InGaZnO<sub>4</sub> in a low-density amorphous state at 5.53 g/cm³, O atom (bonded to 3 In and 1 Zn; 3.86 Å from the defect) at interstitial H (charge -1; as a hydroxyl; nearest metals In at 2.6 Å, Ga at 2.6 Å, Ga at 3.1 Å, In at 3.3 Å and Ga at 3.4 Å) by r2SCAN (remark: not checked against measurements; a learned potential made the glass; metals trap two of the electrons, and in HSE06 such forms are almost never as stable as charge +1; without the cell's charged background, about 0.2 eV higher per unit of positive charge; with the core hole its sign may differ) => O 1s BE shift (initial state only) vs. mean O BE of the defect-free film 0.17 eV, O 1s binding energy shift in the initial-state approximation, relative to the same atom without the defect 0.12 eV
non-crystalline In–Ga–Zn oxide with [In]:[Ga]:[Zn] = 10:1:1, O atom (bonded to 2 In and 1 Ga; 2.73 Å from the defect) at interstitial H (charge -1; as H on metal; nearest metals In at 2.0 Å, In at 2.0 Å, In at 2.5 Å, In at 3.0 Å and Zn at 3.1 Å) by r2SCAN (remark: not checked against measurements; a learned potential made the glass; usually not the lowest form at this charge; without the cell's charged background, about 0.2 eV higher per unit of positive charge; with the core hole its sign may differ) => O 1s BE shift (initial state only) vs. mean O BE of the defect-free film -0.06 eV, O 1s binding energy shift in the initial-state approximation, relative to the same atom without the defect -0.11 eV
non-crystalline In–Ga–Zn oxide with [In]:[Ga]:[Zn] = 1:4:1, O atom (bonded to 2 Ga and 2 Zn; to 2 Ga and 1 Zn without the defect; 3.12 Å from the defect) at an O vacancy holding two H (charge +2; as one H on metal and a hydroxyl; the missing O was bonded to 1 In and 2 Ga; nearest metals Ga at 1.6 Å, Ga at 2.0 Å, In at 2.6 Å, Ga at 3.2 Å and Ga at 3.3 Å) by r2SCAN (remark: not checked against measurements; a learned potential made the glass; without the cell's charged background, about 0.2 eV higher per unit of positive charge; with the core hole its sign may differ) => O 1s BE shift (initial state only) vs. mean O BE of the defect-free film 0.14 eV, O 1s binding energy shift in the initial-state approximation, relative to the same atom without the defect 0.54 eV
In-Ga-O in the amorphous phase (In:Ga at. ratio 1:5), O atom (neighbours Ga at 1.83 Å (which has 4 O), Ga at 1.85 Å (4 O), Ga at 1.98 Å (5 O)), no defects, quench #1 by r2SCAN (remark: not checked against measurements; a learned potential made the glass) => O 1s BE shift (initial state only) vs. mean O BE of the defect-free film 0.75 eV
amorphous In-Ga-Zn oxide (In:Ga:Zn = 2:1:3), O atom (bonded to 2 In and 2 Zn; 2.80 Å from the defect) at interstitial H (charge -1; as H on metal; nearest metals Zn at 1.7 Å, In at 2.0 Å, Zn at 3.0 Å, In at 3.0 Å and Zn at 3.5 Å) by r2SCAN (remark: not checked against measurements; a learned potential made the glass; usually not the lowest form at this charge; without the cell's charged background, about 0.2 eV higher per unit of positive charge; with the core hole its sign may differ) => O 1s BE shift (initial state only) vs. mean O BE of the defect-free film 0.23 eV, O 1s binding energy shift in the initial-state approximation, relative to the same atom without the defect -0.12 eV
In-Ga-O in the amorphous phase (In:Ga at. ratio 1:1), O atom (bonded to 1 In and 2 Ga; 3.58 Å from the defect) at an O vacancy holding one H (charge -1; as H on metal; the missing O was bonded to 3 In; nearest metals In at 1.7 Å, In at 1.9 Å, In at 2.4 Å, Ga at 3.4 Å and In at 3.4 Å) by r2SCAN (remark: not checked against measurements; a learned potential made the glass; metals trap two of the electrons, and in HSE06 such forms are almost never as stable as charge +1; without the cell's charged background, about 0.2 eV higher per unit of positive charge; with the core hole its sign may differ) => O 1s BE shift (initial state only) vs. mean O BE of the defect-free film 0.41 eV, O 1s binding energy shift in the initial-state approximation, relative to the same atom without the defect -0.01 eV
amorphous In-Ga-Zn oxide (In:Ga:Zn = 1:2:1), O atom (bonded to 1 In, 1 Ga and 2 Zn; 3.21 Å from the defect) at interstitial H (charge -1; as a hydroxyl; nearest metals Ga at 2.4 Å, In at 2.5 Å, Ga at 2.8 Å, Ga at 2.9 Å and In at 3.0 Å) by r2SCAN (remark: not checked against measurements; a learned potential made the glass; it may ionize in a larger cell; metals trap two of the electrons, and in HSE06 such forms are almost never as stable as charge +1; includes a lasting rearrangement of the glass; without the cell's charged background, about 0.2 eV higher per unit of positive charge; with the core hole its sign may differ) => O 1s BE shift (initial state only) vs. mean O BE of the defect-free film 0.19 eV, O 1s binding energy shift in the initial-state approximation, relative to the same atom without the defect 0.44 eV
Ga<sub>2</sub>O<sub>3</sub> in the amorphous phase, O atom (bonded to 3 Ga; 2.81 Å from the defect) at interstitial H (charge -1; as H on metal; nearest metals Ga at 1.6 Å, Ga at 2.4 Å, Ga at 2.6 Å, Ga at 2.9 Å and Ga at 2.9 Å) by r2SCAN (remark: not checked against measurements; a learned potential made the glass; the structure isn't a minimum in HSE06; usually not the lowest form at this charge; without the cell's charged background, about 0.2 eV higher per unit of positive charge; with the core hole its sign may differ) => O 1s BE shift (initial state only) vs. mean O BE of the defect-free film 0.17 eV, O 1s binding energy shift in the initial-state approximation, relative to the same atom without the defect 0.07 eV
In-Ga-O in the amorphous phase (In:Ga at. ratio 1:2), O atom (bonded to 2 In and 1 Ga; 3.27 Å from the defect) at interstitial H (charge +1; as a hydroxyl; nearest metals Ga at 2.5 Å, In at 2.6 Å, In at 2.6 Å, In at 2.9 Å and In at 2.9 Å) by r2SCAN (remark: not checked against measurements; a learned potential made the glass; includes a lasting rearrangement of the glass; without the cell's charged background, about 0.2 eV higher per unit of positive charge; with the core hole its sign may differ) => O 1s BE shift (initial state only) vs. mean O BE of the defect-free film -0.40 eV, O 1s binding energy shift in the initial-state approximation, relative to the same atom without the defect -0.02 eV
In-Zn-O in the amorphous phase (In:Zn at. ratio 5:1), O atom (of a hydroxyl; neighbours Zn at 2.01 Å (which has 4 O), In at 2.12 Å (5 O); H at 0.971 Å; 0.97 Å from the defect) at interstitial H (charge -1; as a hydroxyl; nearest metals Zn at 2.4 Å, Zn at 2.5 Å, In at 2.7 Å, In at 2.7 Å and In at 3.5 Å) by r2SCAN (remark: not checked against measurements; a learned potential made the glass; it may ionize in a larger cell; metals trap two of the electrons, and in HSE06 such forms are almost never as stable as charge +1; includes a lasting rearrangement of the glass; without the cell's charged background, about 0.2 eV higher per unit of positive charge; with the core hole its sign may differ) => O 1s BE shift (initial state only) vs. mean O BE of the defect-free film 0.53 eV, O 1s binding energy shift in the initial-state approximation, relative to the same atom without the defect 0.93 eV
non-crystalline In–Ga–Zn oxide with [In]:[Ga]:[Zn] = 4:1:1, O atom (neighbours In at 2.10 Å (which has 5 O), In at 2.15 Å (5 O), In at 2.18 Å (4 O); 2.34 Å from the defect) at an O vacancy holding one H (charge -1; as H on metal; the missing O was bonded to 2 In, 1 Ga and 1 Zn; nearest metals Zn at 1.8 Å, In at 1.8 Å, Zn at 2.5 Å, In at 2.7 Å and In at 3.5 Å) by r2SCAN (remark: not checked against measurements; a learned potential made the glass; it may ionize in a larger cell; metals trap two of the electrons, and in HSE06 such forms are almost never as stable as charge +1; without the cell's charged background, about 0.2 eV higher per unit of positive charge; with the core hole its sign may differ) => O 1s BE shift (initial state only) vs. mean O BE of the defect-free film -0.51 eV, O 1s binding energy shift in the initial-state approximation, relative to the same atom without the defect -0.86 eV
amorphous In-Ga-Zn oxide (In:Ga:Zn = 1:1:2), O atom (bonded to 1 Ga and 2 Zn; 2.48 Å from the defect) at interstitial H (charge -1; as H on metal; nearest metals Ga at 1.7 Å, In at 1.9 Å, Zn at 2.7 Å, In at 3.1 Å and Zn at 3.2 Å) by r2SCAN (remark: not checked against measurements; a learned potential made the glass; usually not the lowest form at this charge; without the cell's charged background, about 0.2 eV higher per unit of positive charge; with the core hole its sign may differ) => O 1s BE shift (initial state only) vs. mean O BE of the defect-free film 0.05 eV, O 1s binding energy shift in the initial-state approximation, relative to the same atom without the defect -0.12 eV
In-Zn-O in the amorphous phase (In:Zn at. ratio 1:1), O atom (bonded to 1 In and 3 Zn; 3.66 Å from the defect) at an O vacancy (charge 0; the missing O was bonded to 1 In and 3 Zn; nearest metals Zn at 1.4 Å, Zn at 1.8 Å, Zn at 1.9 Å, In at 2.3 Å and Zn at 3.0 Å) by r2SCAN (remark: not checked against measurements; a learned potential made the glass; with the core hole its sign may differ) => O 1s BE shift (initial state only) vs. mean O BE of the defect-free film -0.68 eV, O 1s binding energy shift in the initial-state approximation, relative to the same atom without the defect -0.04 eV
amorphous HfO<sub>2</sub> with an amorphous La<sub>2</sub>O<sub>3</sub> overlayer, model's only O atom bonded to six La in the amorphous La2O3 in a stack by PBEsol on HSE06 geometries (remark: atoms' shifts narrowly missed their lab check; one small model of the interface) => initial-state O 1s chemical shift referenced to the mean peak position inside the amorphous La<sub>2</sub>O<sub>3</sub> layer 0.02 eV
non-crystalline In–Ga–Zn oxide with [In]:[Ga]:[Zn] = 3:2:1, O atom (neighbours Ga at 1.82 Å (which has 4 O), Ga at 1.93 Å (4 O), In at 2.08 Å (5 O); 2.7 Å from the defect) at an O vacancy (charge +2; the missing O was bonded to 2 In and 1 Ga; nearest metals In at 2.0 Å, In at 2.4 Å, Ga at 2.6 Å, Ga at 3.0 Å and Ga at 3.4 Å) by r2SCAN (remark: not checked against measurements; a learned potential made the glass; without the cell's charged background, about 0.2 eV higher per unit of positive charge; with the core hole its sign may differ) => O 1s BE shift (initial state only) vs. mean O BE of the defect-free film 0.56 eV, O 1s binding energy shift in the initial-state approximation, relative to the same atom without the defect 0.35 eV
non-crystalline In–Ga–Zn oxide with [In]:[Ga]:[Zn] = 4:2:3, O atom (bonded to 2 In and 2 Zn; to 3 In without the defect; 2.44 Å from the defect) at an O vacancy holding two H (charge 0; as two H on metals; the missing O was bonded to 4 In; nearest metals In at 2.1 Å, In at 2.2 Å, In at 2.6 Å, In at 2.6 Å and In at 3.3 Å) by r2SCAN (remark: not checked against measurements; a learned potential made the glass; with the core hole its sign may differ) => O 1s BE shift (initial state only) vs. mean O BE of the defect-free film -0.16 eV, O 1s binding energy shift in the initial-state approximation, relative to the same atom without the defect 0.01 eV
non-crystalline In–Ga–Zn oxide with [In]:[Ga]:[Zn] = 2:1:2, O atom (bonded to 3 In and 1 Zn; to 3 In without the defect; 2.77 Å from the defect) at interstitial H (charge -1; as H on metal; nearest metals Zn at 1.8 Å, In at 1.9 Å, Zn at 2.4 Å, In at 3.3 Å and Zn at 3.4 Å) by r2SCAN (remark: not checked against measurements; a learned potential made the glass; usually not the lowest form at this charge; without the cell's charged background, about 0.2 eV higher per unit of positive charge; with the core hole its sign may differ) => O 1s BE shift (initial state only) vs. mean O BE of the defect-free film -0.02 eV, O 1s binding energy shift in the initial-state approximation, relative to the same atom without the defect 0.37 eV
amorphous Ga-Zn oxide (Ga:Zn = 1:2), O atom (bonded to 2 Ga and 2 Zn; to 2 Ga and 1 Zn without the defect; 2.70 Å from the defect) at interstitial H (charge -1; as H on metal; nearest metals Zn at 1.6 Å, Zn at 1.8 Å, Ga at 2.8 Å, Ga at 2.9 Å and Ga at 3.1 Å) by r2SCAN (remark: not checked against measurements; a learned potential made the glass; usually not the lowest form at this charge; without the cell's charged background, about 0.2 eV higher per unit of positive charge; with the core hole its sign may differ) => O 1s BE shift (initial state only) vs. mean O BE of the defect-free film 0.41 eV, O 1s binding energy shift in the initial-state approximation, relative to the same atom without the defect 0.11 eV
Ga-Zn-O in the amorphous phase (Ga:Zn at. ratio 5:1), O atom (bonded to 2 Ga and 2 Zn; 2.45 Å from the defect) at an O vacancy (charge +2; the missing O was bonded to 4 Ga; nearest metals Ga at 1.9 Å, Ga at 2.1 Å, Ga at 2.2 Å, Ga at 2.4 Å and Ga at 3.6 Å) by r2SCAN (remark: not checked against measurements; a learned potential made the glass; without the cell's charged background, about 0.2 eV higher per unit of positive charge; with the core hole its sign may differ) => O 1s BE shift (initial state only) vs. mean O BE of the defect-free film 0.73 eV, O 1s binding energy shift in the initial-state approximation, relative to the same atom without the defect 0.64 eV
amorphous In-Zn oxide (In:Zn = 1:3), O atom (neighbours Zn at 2.02 Å (which has 4 O), Zn at 2.03 Å (4 O), Zn at 2.08 Å (4 O), In at 2.17 Å (6 O)), defect-free, quenched sample 4 by r2SCAN (remark: not checked against measurements; a learned potential made the glass) => O 1s BE shift (initial state only) vs. mean O BE of the defect-free film 0.35 eV
non-crystalline In–Ga–Zn oxide with [In]:[Ga]:[Zn] = 1:3:6, O atom (bonded to 3 Ga and 1 Zn; 3.01 Å from the defect) at an O vacancy holding one H (charge -1; as H on metal; the missing O was bonded to 1 Ga and 3 Zn; nearest metals Ga at 1.8 Å, Zn at 1.9 Å, Zn at 2.2 Å, Zn at 2.6 Å and Zn at 3.3 Å) by r2SCAN (remark: not checked against measurements; a learned potential made the glass; metals trap two of the electrons, and in HSE06 such forms are almost never as stable as charge +1; without the cell's charged background, about 0.2 eV higher per unit of positive charge; with the core hole its sign may differ) => O 1s BE shift (initial state only) vs. mean O BE of the defect-free film 1.05 eV, O 1s binding energy shift in the initial-state approximation, relative to the same atom without the defect 0.27 eV
non-crystalline In–Ga–Zn oxide with [In]:[Ga]:[Zn] = 2:1:1, O atom (bonded to 1 In and 3 Zn; 3.08 Å from the defect) at interstitial H (charge +1; as a hydroxyl; nearest metals Zn at 2.4 Å, Ga at 2.5 Å, In at 2.6 Å, In at 2.7 Å and In at 2.7 Å) by r2SCAN (remark: not checked against measurements; a learned potential made the glass; without the cell's charged background, about 0.2 eV higher per unit of positive charge; with the core hole its sign may differ) => O 1s BE shift (initial state only) vs. mean O BE of the defect-free film 0.15 eV, O 1s binding energy shift in the initial-state approximation, relative to the same atom without the defect -0.35 eV
non-crystalline In–Ga–Zn oxide with [In]:[Ga]:[Zn] = 5:1:3, O atom (bonded to 3 In and 1 Zn; 3.03 Å from the defect) at an O vacancy holding one H (charge +1; as H on metal; the missing O was bonded to 2 In and 1 Zn; nearest metals In at 2.1 Å, In at 2.1 Å, Zn at 2.2 Å, In at 3.2 Å and Zn at 3.2 Å) by r2SCAN (remark: not checked against measurements; a learned potential made the glass; without the cell's charged background, about 0.2 eV higher per unit of positive charge; with the core hole its sign may differ) => O 1s BE shift (initial state only) vs. mean O BE of the defect-free film 0.98 eV, O 1s binding energy shift in the initial-state approximation, relative to the same atom without the defect -0.07 eV
amorphous In2O3, O atom (bonded to 3 In; 3.09 Å from the defect) at an O vacancy holding one H (charge +1; as H on metal; the missing O was bonded to 4 In; nearest metals In at 2.0 Å, In at 2.5 Å, In at 2.6 Å, In at 3.0 Å and In at 3.7 Å) by r2SCAN (remark: not checked against measurements; a learned potential made the glass; without the cell's charged background, about 0.2 eV higher per unit of positive charge; with the core hole its sign may differ) => O 1s BE shift (initial state only) vs. mean O BE of the defect-free film 0.12 eV, O 1s binding energy shift in the initial-state approximation, relative to the same atom without the defect -0.02 eV
amorphous In-Ga-Zn oxide (In:Ga:Zn = 3:1:1), O atom (bonded to 2 In and 1 Zn; 3.30 Å from the defect) at an O vacancy (charge 0; the missing O was bonded to 3 In; nearest metals In at 1.7 Å, In at 2.0 Å, In at 2.6 Å, Zn at 3.3 Å and In at 3.6 Å) by r2SCAN (remark: not checked against measurements; a learned potential made the glass; with the core hole its sign may differ) => O 1s BE shift (initial state only) vs. mean O BE of the defect-free film -0.26 eV, O 1s binding energy shift in the initial-state approximation, relative to the same atom without the defect 0.04 eV
amorphous Ga-Zn oxide (Ga:Zn = 1:1), O atom (bonded to 3 Zn; 2.57 Å from the defect) at interstitial H (charge -1; as H on metal; nearest metals Zn at 1.7 Å, Zn at 1.9 Å, Zn at 2.3 Å, Zn at 2.8 Å and Zn at 3.0 Å) by r2SCAN (remark: not checked against measurements; a learned potential made the glass; usually not the lowest form at this charge; includes a lasting rearrangement of the glass; without the cell's charged background, about 0.2 eV higher per unit of positive charge; with the core hole its sign may differ) => O 1s BE shift (initial state only) vs. mean O BE of the defect-free film -0.61 eV, O 1s binding energy shift in the initial-state approximation, relative to the same atom without the defect -0.20 eV